DFT results

HSE06 gives In on Si's site in diamond cubic Si (Fd-3m) (charge 0, spin 1/2, about Cs symmetry, nucleus: Si with 4 Si at 2.33 to 2.36 Å, 2.33 Å from the atom with the most spin) (remark: the cell is far too small for this state; the isotropic part lacks core polarization) an isotropic HFCC of ²⁹Si of 4.54 MHz and an anisotropic ²⁹Si hyperfine constant b (A∥ = a + 2b) of -2.41 MHz.
HSE06 predicts that As on Si's site next to a vacancy of C in 4H-SiC (P63mc) (4H polytype, charge +2, spin 1/2, on the hexagonal site of C and the hexagonal site of Si, about C3v symmetry, nucleus: Si with 3 C at 1.84 to 1.85 Å, 3.18 Å from the atom with the most spin, mean of 3 alike) (remark: the isotropic part lacks core polarization) has an isotropic HFCC of ²⁹Si of -46.7 MHz and an anisotropic ²⁹Si hyperfine constant b (A∥ = a + 2b) of -12.2 MHz.
r2SCAN on HSE06 geometries gives the N–As complex (N_O–As_Si) in α-quartz silica (charge -1, spin 1/2, about C1 symmetry, nucleus: Si with 4 O at 1.61 to 1.62 Å, 3.14 Å from the atom with the most spin) (remark: this charge is never the stable one; the isotropic part lacks core polarization) an isotropic HFCC of ²⁹Si of -25.9 MHz and an anisotropic ²⁹Si hyperfine constant b (A∥ = a + 2b) of -1.36 MHz.
r2SCAN on HSE06 geometries gives P on Si's site next to a vacancy of N in beta-Si3N4 (P63/m) (charge -3, spin 1/2, on the N site with 3 Si at a mean 1.74 Å, about Cs symmetry, nucleus: Si with 4 N at 1.63 to 1.78 Å, 4.07 Å from the atom with the most spin) (remark: its atoms moved far from the named sites; the isotropic part lacks core polarization) an isotropic HFCC of ²⁹Si of -25.6 MHz and an anisotropic ²⁹Si hyperfine constant b (A∥ = a + 2b) of -2.59 MHz.
DD-PBE0 on HSE06 geometries predicts that Cu on Si's site in Si2N2O (Cmc21) (charge +1, spin 2, about C1 symmetry, nucleus: Si with 1 O at 1.61 Å and 3 N at 1.70 to 1.76 Å, 3.0 Å from the atom with the most spin) (remark: the isotropic part lacks core polarization) has an isotropic HFCC of ²⁹Si of 8.26 MHz and an anisotropic ²⁹Si hyperfine constant b (A∥ = a + 2b) of 0.17 MHz.
PBEsol on HSE06 geometries gives the vacancy–Si complex (V_Hf–Si_Hf) in m-hafnia (charge -3, spin 1/2, about C1 symmetry, nucleus: Si with 4 O at 1.58 to 1.72 Å and 1 Hf at 2.84 Å, part of the defect, 3.41 Å from the atom with the most spin) (remark: the isotropic part lacks core polarization) an isotropic HFCC of ²⁹Si of 0.86 MHz and an anisotropic ²⁹Si hyperfine constant b (A∥ = a + 2b) of -0.31 MHz.